AuHg3 [Pm-3m] was studied in PET-OMAD-S (machine-learned potential), where its formation energy equals 0.1 eV per atom.